Simulation summary

Compound & Symmetry & Case & Method & Result & expt. \\
\hline
Ge2H6O2S & Cmcm & -2.25% strain applied along the [010] axis & HSE06+D3 & lattice parameter a 7.846 angstrom; lattice constant b 9.293 angstrom; c lattice constant 8.628 angstrom; theoretical density 2.274 g/cm3; average distance from each atom to its closest neighbor 1.499 angstrom; minimum distance from Ge to its nearest neighbors 1.514 angstrom & - \\
cubic indium sesquioxide & - & biaxially strained by -1.5% in the (111) plane & DFT (r2SCAN) & lattice parameter a 10.13 angstrom; theoretical density 7.103 g/cm3; average distance from each atom to its closest neighbor 2.129 angstrom; minimum distance from In to its nearest neighbors 2.109 angstrom; longest In–X distance (X = first-shell neighbor) 2.265 angstrom; perpendicular strain ε⊥ along the (111) normal 1.500 % & unstrained In2O3 (bcc, Ia-3): density 7.18 g/cm³; unstrained In2O3 (cubic, Ia-3): a = 10.14 Å \\